{"formula": "ZnSnO3 with an amorphous structure", "case": "reaction Sn-O + H2 → Sn-H + H-O of one molecule with one Sn-O bond, clean amorphous host at a representative Sn–O bond (2 Å), attacked Sn environment 5 O, leaving O environment 2 Sn + 1 Zn at 126° and 132° to the bond", "xc": "r2SCAN+rVV10", "remark": "a learned potential made the glass", "net atomic charge on the attacked Sn (Bader) [e]": 2.49, "Bader charge on the leaving O atom [e]": -1.28}